At the r2SCAN level, Li₂MgSiTe₂Se₂ (space group Pc, no. 7) shows a theoretical density of 3.64 g/cm³, a formation energy with respect to competing phases of 12 meV/atom and a cohesive energy of 3.34 eV per atom. At the r2SCAN level, TaIrSn (space group P4̄m2, no. 115) shows a theoretical density of 13.63 g/cm³, a cohesive energy of 6.61 eV per atom and a total DOS at the Fermi energy of 0.016 per eV per atom. According to r2SCAN, Ag3PbZn4In(AsO4)6 (space group C2) has a theoretical density of 5.83 g/cm³, a formation energy with respect to competing phases of 9 meV/atom and a cohesive energy of 4.01 eV per atom. At the r2SCAN level, Al2O3 (space group P63/mmc) shows a theoretical density of 3.75 g/cm³, a formation energy with respect to competing phases of 102 meV/atom and a cohesive energy of 6.35 eV per atom. Measurements on it find a density of 3.35 g/cm³ (χ). Measurements on Al2O3 (phase not stated) find a cohesive energy of 728.32 kcal/mol (0 K). At the r2SCAN+rVV10 level, Ag₂MgSiSe₃S (space group Cm, no. 8) shows a theoretical density of 4.67 g/cm³, a formation energy with respect to competing phases of 68 meV/atom and a cohesive energy of 3.63 eV per atom. According to r2SCAN, o-SiP₂ (space group Pnma, no. 62) has a theoretical density of 2.32 g/cm³ and a cohesive energy of 3.97 eV per atom. According to r2SCAN, Ni₆IrCu (space group Fm3̄m, no. 225) has a theoretical density of 11.25 g/cm³, a formation energy with respect to competing phases of 22 meV/atom, a cohesive energy of 4.85 eV per atom and a total DOS at the Fermi energy of 1.04 per eV per atom. At the r2SCAN+rVV10 level, NiAs-type ScTe (space group P6₃/mmc, no. 194) shows a theoretical density of 5.64 g/cm³, a formation energy with respect to competing phases of -15 meV/atom, a cohesive energy of 4.70 eV per atom and a total DOS at the Fermi energy of 0.68 per eV per atom. Experiment gives it a density of 5.65 g/cm³ (hexagonal, 298 K). According to r2SCAN, orthorhombic ZnSnN₂ (space group Pna2₁, no. 33) has a theoretical density of 6.52 g/cm³, a formation energy with respect to competing phases of -69 meV/atom and a cohesive energy of 3.64 eV per atom. According to r2SCAN+U, Pt₂AuCrO₆ (space group C2/m, no. 12) has a theoretical density of 8.28 g/cm³ and a formation energy with respect to competing phases of 113 meV/atom. According to r2SCAN, V₃Ge₂C₂ (space group R3̄m, no. 166) has a theoretical density of 6.55 g/cm³, a formation energy with respect to competing phases of 101 meV/atom, a cohesive energy of 5.66 eV per atom and a total DOS at the Fermi energy of 0.50 per eV per atom. According to r2SCAN, Ca₅La₅Ge₆ (space group Amm2, no. 38) has a theoretical density of 4.72 g/cm³, a formation energy with respect to competing phases of 23 meV/atom, a cohesive energy of 4.15 eV per atom and a total DOS at the Fermi energy of 0.31 per eV per atom. According to r2SCAN, La₃Cu₃Sb₄ (space group I4̄3d, no. 220) has a theoretical density of 7.51 g/cm³, a formation energy with respect to competing phases of -6 meV/atom and a cohesive energy of 4.31 eV per atom. At the r2SCAN+rVV10 level, RaLaYSnOS (space group P4/nmm, no. 129) shows a theoretical density of 6.20 g/cm³, a cohesive energy of 5.47 eV per atom and a total DOS at the Fermi energy of 0.084 per eV per atom. According to r2SCAN, SrPtSb (space group P6̄m2, no. 187) has a theoretical density of 8.29 g/cm³, a formation energy with respect to competing phases of 6 meV/atom, a cohesive energy of 4.42 eV per atom and a total DOS at the Fermi energy of 0.46 per eV per atom. According to r2SCAN, Lu₅Co₆Ni₅ (space group Imm2, no. 44) has a theoretical density of 10.99 g/cm³, a formation energy with respect to competing phases of 37 meV/atom, a cohesive energy of 4.87 eV per atom and a total DOS at the Fermi energy of 0.69 per eV per atom. At the r2SCAN level, Sc₂RhAu₂ (space group I4/mmm, no. 139) shows a theoretical density of 10.99 g/cm³, a formation energy with respect to competing phases of 66 meV/atom, a cohesive energy of 4.96 eV per atom and a total DOS at the Fermi energy of 0.49 per eV per atom. According to HSE06, Sr₅CaSi₂O₁₀ (space group P4/mcc, no. 124) has a theoretical density of 4.59 g/cm³. At the r2SCAN level, CaY₂Sb₂Te (space group Immm, no. 71) shows a theoretical density of 5.28 g/cm³, a formation energy with respect to competing phases of 72 meV/atom, a cohesive energy of 4.45 eV per atom and a total DOS at the Fermi energy of 0.02 per eV per atom. According to r2SCAN, LiMgAlTeO₆ (space group R3, no. 146) has a theoretical density of 4.64 g/cm³, a formation energy with respect to competing phases of -6 meV/atom and a cohesive energy of 4.91 eV per atom. At the r2SCAN level, Co₃Pt₇Ga₂ (space group P3̄m1, no. 164) shows a theoretical density of 16.27 g/cm³, a formation energy with respect to competing phases of 135 meV/atom, a cohesive energy of 5.17 eV per atom and a total DOS at the Fermi energy of 0.63 per eV per atom. At the r2SCAN level, BaIrGe₃ (space group P4/nmm, no. 129) shows a theoretical density of 8.46 g/cm³, a formation energy with respect to competing phases of 108 meV/atom, a cohesive energy of 4.61 eV per atom and a total DOS at the Fermi energy of 0.40 per eV per atom. According to r2SCAN, Pd₂Tl₂In (space group P3̄m1, no. 164) has a theoretical density of 11.37 g/cm³, a formation energy with respect to competing phases of 52 meV/atom, a cohesive energy of 3.25 eV per atom and a total DOS at the Fermi energy of 0.27 per eV per atom. At the r2SCAN level, Li₂ZnSnS₄ (space group Pc, no. 7) shows a theoretical density of 3.16 g/cm³, a formation energy with respect to competing phases of -18 meV/atom and a cohesive energy of 3.52 eV per atom. Measurements on Li2ZnSnS4 (phase not stated) find a density of 3.173 g/cm³ (calculated from X-ray cell).